First-principles data

PBEsol run on hexagonal Ta2Sn (No. 194) finished: mean atomic volume = 18.6 Å³ per atom
HSE06 run on WCr2 (Fmmm) finished: calculated band gap = 0.00 eV